DFT results

[HSE06 ΔSCF on r2SCAN+rVV10 geometries] bare, unpassivated (-111) surface of the monoclinic polymorph of ZrO2, Cl atom (in Cl3Si; bonded to Si, and to Zr of the surface; Cl-Si 2.13 Å, Cl-surface Zr 3.11 Å) of the adsorbed product of the step SiCl3* → SiCl2* + Cl* (earlier: Si2Cl6 dissociates at its bond to SiCl3; SiCl3 = trichlorosilyl), at a coverage of 0.75/nm² (remark: not checked against measurements; the product may have lower forms): E_B(Cl 2p3/2) − E_B(Cl 2p3/2, Cl bonded to Si in Si2Cl6 gas) = -2.72 eV
[HSE06 ΔSCF on r2SCAN+rVV10 geometries] pristine anatase TiO2(101), Cl atom (bonded to Ti of the surface) of reacted SiHCl3 (split into Cl2HSi (on O and Ti) and Cl (on Ti)), at a coverage of 0.86/nm² (remark: not checked against measurements; other products may be lower): E_B(Cl 2p3/2) − E_B(Cl 2p3/2, Cl bonded to Si in SiHCl3 gas) = -3.32 eV